rock-salt PbTe (Fm-3m) by r2SCAN => calculated band gap E_g 1.1 eV [measured: band gap 0.31 eV (direct)]
zinc-blende BP, (110) slab, 4.8 Å slab by PBEsol => work function 6.0 eV